DFT results

We ran DFT-PBEsol on neutral V(S) (site 1 of 2) in trigonal Cd3S2Te (P3m1, #156) (24-site supercell, all Δμ = 0 relative to the elemental phases) and found that its formation energy is 2.69 eV.
We ran vdW-DF2 on a neutral Mg vacancy (site 3 of 3) in Mg5RhCu4 (P4/mmm) (40-atom cell, from the pure elements) (remark: doubtful: it includes the strain energy of another functional's geometry) and found that its formation energy is 1.78 eV.
We ran DFT-r2SCAN on neutral V(Hf) (13-fold site) in hexagonal Hf6PtIn2 (P-62m, #189) (27-site supercell, all Δμ = 0 relative to the elemental phases) and found that its formation energy is 2.37 eV.
We ran DFT-r2SCAN on a neutral H interstitial in Hf6O (P-31m) (28-atom cell, Hf-rich) and found that its formation energy is -0.39 eV.
We ran r2SCAN+D4 on neutral Zn(Be) (site 1 of 2) in monoclinic Be2ZnTe3 (Cc, #9) (36-site supercell, all Δμ = 0 relative to the elemental phases) (remark: doubtful: it includes the strain energy of another functional's geometry) and found that its formation energy is -0.10 eV.
We ran DFT-HSE06 on neutral S(Hf) in a sheet of Hf2TiS6 (36-site supercell, all Δμ = 0 relative to the elemental phases) (remark: doubtful: it includes the strain energy of another functional's geometry) and found that its formation energy is 6.92 eV.
We ran r2SCAN+rVV10 on neutral Mn(Ti) in trigonal Ba3Ti2MnO9 (P-3m1, #164) (45-site supercell, all Δμ = 0 relative to the elemental phases) (remark: doubtful: the cells may differ in a second way, such as a distortion that only some of them made, so their differences needn't come from the stated change) and found that its formation energy is 4.57 eV.
When neutral V(Ga) (site 3 of 3) in triclinic In4Ga3As7 (P1, #1) (28-site supercell, all Δμ = 0 relative to the elemental phases) is calculated with DFT-HSE06, the formation energy is 4.25 eV.
We ran DFT-PBEsol on neutral V(Mo) in cubic WMo3 (Pm-3n, #223) (supercell size: 32 atoms, chemical potential limit: W-rich) and found that its formation energy is 3.74 eV.
When neutral Mn(Ta) in tetragonal TaMnPt2 (P4/mmm, #123) (32-site supercell, all Δμ = 0 relative to the elemental phases) is calculated with DFT-PBEsol, the formation energy is 1.18 eV.
When a neutral Pt vacancy in YRhPt (Imma) (36-atom cell, from the pure elements) is calculated with DFT-HSE06 (remark: doubtful: it includes the strain energy of another functional's geometry), the formation energy is 3.12 eV.
We ran MACE-MPA-0 (machine-learned potential) on neutral V(Sc) in hexagonal Sc3Zr3FeBi2 (P-62m, #189) (27-site supercell, all Δμ = 0 relative to the elemental phases) and found that its formation energy is 1.81 eV.
We ran DFT-HSE06 on neutral V(Ag) in monoclinic Sr2Ag2ZrS5 (C2/m, #12) (30-site supercell, all Δμ = 0 relative to the elemental phases) (remark: doubtful: it includes the strain energy of another functional's geometry) and found that its formation energy is 1.33 eV.
We ran SevenNet-0 (machine-learned potential) on a neutral Pt-on-Se antisite (site 3 of 6) in TiPt4S4Se6 (P3m1) (45-atom cell, from the pure elements) (remark: doubtful: it includes the strain energy of another functional's geometry) and found that its formation energy is 0.86 eV.
We ran TM on neutral V(Al) (next to 9 Al and 3 Ti) in rhombohedral titanium trialuminide (R-3m, #166) (supercell size: 36 atoms, chemical potential limit: Ti-rich) (remark: doubtful: it includes the strain energy of another functional's geometry) and found that its formation energy is 2.01 eV.
When neutral V(Pd) in tetragonal MgPd4Zn2Ga (P4/mmm, #123) (32-site supercell, all Δμ = 0 relative to the elemental phases) is calculated with DFT-r2SCAN, the formation energy is 1.70 eV.
When neutral V(Ni) (4-fold site) in tetragonal CuNi5Te8 (I-4m2, #119) (28-site supercell, all Δμ = 0 relative to the elemental phases) is calculated with SevenNet-0 (machine-learned potential), the formation energy is -0.02 eV.
We ran mBEEF on neutral N(i) in rhombohedral Ca2PtNi3 (R-3m, #166) (24-site supercell, all Δμ = 0 relative to the elemental phases) (remark: doubtful: it includes the strain energy of another functional's geometry) and found that its formation energy is -0.36 eV.
When neutral V(Si) (site 1 of 3) in orthorhombic Ti13Si3 (Pmm2, #25) (supercell size: 32 atoms, chemical potential limit: Si-rich) is calculated with SOGGA (remark: doubtful: it includes the strain energy of another functional's geometry), the formation energy is 4.51 eV.
We ran DFT-r2SCAN on neutral C(i) in rhombohedral Y8CP3Se3 (R-3m, #166) (30-site supercell, all Δμ = 0 relative to the elemental phases) and found that its formation energy is -0.52 eV.
We ran DFT-PBEsol on neutral V(Al) (next to 8 Al and 4 Cu) in tetragonal TiCuAl6 (P4/mmm, #123) (32-site supercell, all Δμ = 0 relative to the elemental phases) and found that its formation energy is 0.58 eV.
When neutral V(Hf) (site 2 of 2) in hexagonal Hf4ZnInN2 (P-6m2, #187) (32-site supercell, all Δμ = 0 relative to the elemental phases) is calculated with DFT-HSE06 (remark: doubtful: it includes the strain energy of another functional's geometry), the formation energy is 3.42 eV.
When neutral Ga(In) in tetragonal InGaAsSb (P-4m2, #115) (32-site supercell, all Δμ = 0 relative to the elemental phases) is calculated with mBEEF (remark: doubtful: it includes the strain energy of another functional's geometry), the formation energy is -0.08 eV.
We ran DFT (LDA) on neutral V(Y) (6-fold site) in trigonal Y3Zr2N4 (P-3m1, #164) (36-site supercell, all Δμ = 0 relative to the elemental phases) (remark: doubtful: it includes the strain energy of another functional's geometry) and found that its formation energy is 5.35 eV.